{"compound": "PbC2N2S2", "space_group": "No. 15", "system": "neutral N-on-S antisite defect, simulation box of 28 atoms", "method": "HSE", "theoretical widest band gap in the vicinity of the Fermi level [eV]": 2.006, "theoretical electronic gap between occupied and empty levels [eV]": 1.562, "total magnetic moment per cell [μB]": 1, "highest spin magnetic moment among all atomic sites [μB]": 0.279}
{"compound": "indium aluminum antimonide (In5AlSb6)", "space_group": "No. 156", "system": "Te substituting for Sb (site 4 of 6), site fraction 1/18", "method": "HSE", "theoretical widest band gap in the vicinity of the Fermi level [eV]": 0.268, "theoretical electronic gap between occupied and empty levels [eV]": 0.000}
{"compound": "potassium rhodium telluride (KRhTe2)", "space_group": "No. 164", "method": "HISS", "theoretical widest band gap in the vicinity of the Fermi level [eV]": 1.176, "theoretical electronic gap between occupied and empty levels [eV]": 1.176}
{"compound": "stannite-type copper cadmium tin sulfide", "system": "I substituting for S, site fraction 1/16", "method": "HSE", "theoretical widest band gap in the vicinity of the Fermi level [eV]": 0.741, "theoretical electronic gap between occupied and empty levels [eV]": 0.000, "experiment": "undoped Cu2CdSnS4 (tetragonal, I-42m): band gap 1.39 eV"}
{"compound": "AgNCO", "space_group": "No. 11", "system": "Ca substituting for Ag, site fraction 1/8", "method": "HSE", "theoretical widest band gap in the vicinity of the Fermi level [eV]": 1.778, "theoretical electronic gap between occupied and empty levels [eV]": 0.899, "total magnetic moment per cell [μB]": 1, "highest spin magnetic moment among all atomic sites [μB]": 0.278}
{"compound": "chalcopyrite cadmium silicon phosphide", "system": "N substituting for P, site fraction 1/16", "method": "HSE12", "theoretical widest band gap in the vicinity of the Fermi level [eV]": 2.050, "theoretical electronic gap between occupied and empty levels [eV]": 2.050, "experiment": "undoped CdSiP2 (chalcopyrite, I-42d): band gap 2.3 eV"}
{"compound": "lithium lanthanum iron oxide (LiLa2FeO6)", "space_group": "No. 148", "system": "Sc substituting for La, site fraction 1/8", "method": "HSE", "remark": "not the ground state", "theoretical widest band gap in the vicinity of the Fermi level [eV]": 2.363, "theoretical electronic gap between occupied and empty levels [eV]": 2.363, "total magnetic moment per cell [μB]": 12, "highest spin magnetic moment among all atomic sites [μB]": 2.805}
{"compound": "In2Ge2O7", "space_group": "Fd-3m", "method": "PBEsol+D3(BJ)", "theoretical widest band gap in the vicinity of the Fermi level [eV]": 1.387, "theoretical electronic gap between occupied and empty levels [eV]": 1.387, "experiment": "In2Ge2O7 (C2/m): band gap 4.43 eV"}
{"compound": "AsP5", "system": "sheet", "method": "sX-LDA", "theoretical widest band gap in the vicinity of the Fermi level [eV]": 1.296, "theoretical electronic gap between occupied and empty levels [eV]": 1.296}
{"compound": "CdZn5SeTe5", "space_group": "P3m1", "system": "neutral O interstitial, 48-atom cell", "method": "BLYP", "theoretical widest band gap in the vicinity of the Fermi level [eV]": 0.934, "theoretical electronic gap between occupied and empty levels [eV]": 0.934}
{"compound": "lithium radium iron fluoride (LiRaFeF6)", "space_group": "No. 149", "system": "neutral interstitial Cu, simulation box of 27 atoms", "method": "mBEEF", "theoretical widest band gap in the vicinity of the Fermi level [eV]": 0.641, "theoretical electronic gap between occupied and empty levels [eV]": 0.000}
{"compound": "tin silicide (SnSi5)", "space_group": "No. 1", "method": "HSE", "theoretical widest band gap in the vicinity of the Fermi level [eV]": 0.697, "theoretical electronic gap between occupied and empty levels [eV]": 0.697}